Calculated properties

1. pure Cu (fcc) Σ9 (221)[1-10] symmetric tilt boundary, pulled perpendicular to the grain boundary at fixed cross-section and 0 K, 40-site bicrystal cell, 2.5 Å across at minimum, grains 12 Å thick, energy cutoff of 450 eV: RPBE (remark: not checked against measurements; a rearranged structure's, as it gave way in part first, so it may depend much on the loading steps; usually a few % past an instability) ideal tensile strength (the highest normal stress) 11.4 GPa
2. BAs (#216), [100] tensile test under a steady hydrostatic tensile preload of 2 GPa, otherwise free to deform, stress and strain zeroed after preloading: r²SCAN (remark: not checked against measurements) ideal tensile strength (first peak of the true stress) 49.4 GPa, engineering tensile strain at the peak stress 32.5 %
3. GaAs (#216), ordered substitutional alloy with Se occupying 1/8 of the As sites, cell formula Ga8As7Se, SG F-43m, charge 0, tensile axis [111], other σ_ij = 0: r²SCAN (remark: not checked against measurements; earlier instabilities weren't tested) ideal tensile strength (first peak of the true stress) 10.1 GPa, engineering tensile strain at the peak stress 13.8 %, change in the ideal tensile strength from the pure host's -23.4 %
4. Ru (#194), ordered substitutional alloy with Si occupying 1/16 of the Ru sites, cell formula Ru15Si, SG P-6m2, charge 0, tensile axis [0001], other σ_ij = 0: PBEsol (remark: not checked against measurements; earlier instabilities weren't tested; the pure host has one before its peak) ideal tensile strength (first peak of the true stress) 38.3 GPa, engineering tensile strain at the peak stress 11.2 %, change in the ideal tensile strength from the pure host's -19.7 %